DFT results

PBEsol gives a manganese substitutional on silicon in chalcopyrite MgSiAs₂ (1-in-8 replacement) a ΔE_sub of 1.48 eV. r2SCAN+D3(BJ) gives a chlorine substitutional on oxygen (3-fold site) in orthorhombic CuGeO₃ (1-in-24 replacement) (remark: not the ground state) a ΔE_sub of 1.65 eV. r2SCAN+D3(BJ) gives Bi substituting for Se (site 2 of 3) in HfSe3 (space group P21/m) (1 in 24) (remark: doubtful) a ΔE_sub of 1.45 eV. r2SCAN+rVV10 gives Fe substituting for Tc in TcCl3 (space group R-3m) (1 in 6) (remark: doubtful: the cells may be in different spin or electronic states, so their differences needn't come from the stated change) a ΔE_sub of 0.95 eV.